With DFT (r2SCAN), we obtain for CoFe₂Se₄ (No. 12) a product of resistivity and electron mean free path along the least favourable axis of 149 ×10⁻¹⁶ Ω m².

With DFT (r2SCAN), we obtain for PaSi2 (P6/mmm) a n(Pa 6d) per atom summed over filled states of 3.2, a Pa 6d-band center vs. E_F (occupied states) of -3.47 eV, a n(Pa 5f) per atom summed over filled states of 1.8, a Pa 5f-band center vs. E_F (occupied states) of -0.96 eV, a n(Si 3p) per atom summed over filled states of 2.6 and a Si 3p-band center vs. E_F (occupied states) of -4.12 eV.

With DFT (r2SCAN), we obtain for Ca₃Ni₂In₂ (No. 57) a partial DOS of Ca 3d states at E_F per eV and Ca atom of 0.31, a partial DOS of Ni 3d states at E_F per eV and Ni atom of 0.49, a partial DOS of In 5s states at E_F per eV and In atom of 0.021 and a partial DOS of In 5p states at E_F per eV and In atom of 0.88.

Calculations on ordered LaGe₁.₅Si₀.₅ (No. 25) with DFT (r2SCAN) yield a V/N of 23.6 Å³/atom.